First-principles data

amorphous ternary oxide containing indium and zinc in a mole ratio of 1 to 3, 13 O atoms (those within 4 Å of the defect) at an O vacancy holding one H (charge +1; as H on metal; the missing O was bonded to 2 In and 2 Zn; nearest metals Zn at 1.8 Å, Zn at 2.3 Å, In at 2.5 Å, In at 2.6 Å and Zn at 2.8 Å) | r2SCAN meta-GGA (remark: not checked against measurements; a learned potential made the glass; without the cell's charged background, about 0.2 eV higher per unit of positive charge) | mean initial-state chemical shift in O 1s binding energy with respect to the same sites in the defect-free host: 0.04 eV
Ag (metallic silver) [Fm-3m], S_{i} center | r2SCAN + defect scattering theory | residual resistivity increase per at.% of defects, dilute limit: 9.85 μΩ cm per at.%
OH-terminated SiO2(101) (α-cristobalite, single silanols, 4.9 OH nm⁻²), etch step (*O)3Si(OCH3) + H2O(g) → (*O)2Si(OCH3)(OH) + *OH (H2O breaking the Si-O back bond), supercell cross-section 1.63 nm² | HSE06-D3(BJ)//r2SCAN+rVV10 | computed HOMO–LUMO gap of the thin slab before the step, including surface states: 7.31 eV | highest occupied orbital energy of the initial slab on the absolute vacuum scale: -8.57 eV | vacuum-referenced lowest unoccupied eigenvalue of the slab prior to the step: -1.26 eV | computed band gap of the thin slab at the transition state, including surface states: 7.10 eV | computed HOMO–LUMO gap of the thin slab with the reaction products adsorbed, including surface states: 7.27 eV
4H-carborundum, Cr_{Si} center, 4H polytype, charge -2, spin 2, on the quasi-cubic site of Si, about C3v symmetry, nucleus: Si with 4 C at 1.81 to 1.90 Å, 3.08 Å from the atom with the most spin, mean of 6 alike | PBEsol on HSE06 geometries | net spin within the atom's Voronoi cell: 0.043 electrons